DFT results

Cs2SnBr6 (cesium hexabromostannate(IV)) (P-3m1, trigonal) by r²SCAN+rVV10 -> formation energy -1.4 eV per atom